DFT results

- CsIn(TeO3)BrCl (No. 14): r2SCAN meta-GGA energy of formation -1.55 eV per atom
- GeO2 (No. 87): r2SCAN+U energy of formation -1.85 eV per atom [measured: GeO2 (phase not stated): formation enthalpy = -535 kJ/mol]
- tantalum rhenium silicide TaReSi4 (No. 123): r2SCAN meta-GGA energy of formation -0.34 eV per atom
- cesium aluminum tin antimonide CsAl3SnSb2 (No. 40): r2SCAN meta-GGA energy of formation -0.25 eV per atom
- Ag2CoIO6 (No. 146): r2SCAN+U energy of formation -0.57 eV per atom
- LiIn4AlS8 (F-43m): r2SCAN meta-GGA energy of formation -0.94 eV per atom
- strontium neodymium fluoride Sr3NdF9 (No. 99): r2SCAN meta-GGA energy of formation -4.25 eV per atom
- LiBa2ReN4 (P21/m): r2SCAN meta-GGA energy of formation -1.00 eV per atom
- Pb (No. 194): r2SCAN meta-GGA energy of formation 0.01 eV per atom
- TaCo3 intermetallic (No. 194): r2SCAN meta-GGA energy of formation -0.08 eV per atom
- ScPt2Sn intermetallic (No. 225): r2SCAN meta-GGA energy of formation -0.93 eV per atom
- MgAl4 intermetallic (No. 139): r2SCAN meta-GGA energy of formation 0.02 eV per atom
- LiIn3GaP3TeS (No. 5): r2SCAN+rVV10 energy of formation -0.59 eV per atom
- orthorhombic NiGe (No. 62): r2SCAN meta-GGA energy of formation -0.27 eV per atom
- MgSb2I2 (No. 166): HSE06+D3 energy of formation -0.65 eV per atom
- Sc4AlB4N3 (No. 166): DFT (PBEsol) energy of formation -1.25 eV per atom
- lithium palladium chromium oxide LiPdCrO4 (No. 91): r2SCAN+U energy of formation -1.68 eV per atom
- titanium niobium oxide TiNb3O6 (No. 182): r2SCAN+U energy of formation -2.81 eV per atom
- chalcopyrite LiAlTe2: r2SCAN+rVV10 energy of formation -0.83 eV per atom
- potassium gallium selenide KGaSe2 (No. 119): HSE06+D3 energy of formation -1.07 eV per atom
- Co2Mn7N9 (C2/m): r2SCAN meta-GGA energy of formation -0.41 eV per atom
- LaCoBN (No. 129): r2SCAN meta-GGA energy of formation -0.97 eV per atom
- CaCu2Ga8 intermetallic (No. 139): r2SCAN meta-GGA energy of formation -0.24 eV per atom
- LuHfC2 (R-3m): r2SCAN meta-GGA energy of formation -0.69 eV per atom